DFT results

formula  case  method  remark  ¹⁷O QCC (C_Q) [MHz]
amorphous phase of In-Ga-Zn-O with 1:3:6 cation stoichiometry  O atom (bonded to 1 In, 1 Ga and 2 Zn; 2.79 Å from the defect) at interstitial H (charge -1; as H on metal; nearest metals Zn at 1.7 Å, Zn at 1.9 Å, Zn at 2.0 Å, Zn at 3.1 Å and Zn at 3.4 Å)  LAK on r²SCAN geometries  such values missed their lab check; a learned potential made the glass; usually not the lowest form at this charge; includes a lasting rearrangement of the glass  -2.66
amorphous In-Zn oxide (In:Zn = 1:3)  O atom (bonded to 1 In and 2 Zn; to 1 In and 3 Zn without the defect; 2.88 Å from the defect) at an O vacancy (charge +2; the missing O was bonded to 1 In and 3 Zn; nearest metals Zn at 2.2 Å, Zn at 2.2 Å, In at 2.6 Å, Zn at 2.6 Å and Zn at 3.5 Å)  LAK on r²SCAN geometries  such values missed their lab check; a learned potential made the glass; the sign means little, as η is near 1  -3.63
a-In-Zn-O (cation ratio In:Zn = 2:1)  O atom (bonded to 1 In and 3 Zn at 1.99 to 2.14 Å), quenched structure 4, no defects  LAK on r²SCAN geometries  such values missed their lab check; a learned potential made the glass  5.20
a-In-Ga-O (cation ratio In:Ga = 2:1)  O atom (bonded to 2 In and 1 Ga at 1.85 to 2.16 Å), quenched structure 6, no defects  r²SCAN with semicore states  such values missed their lab check; a learned potential made the glass  4.70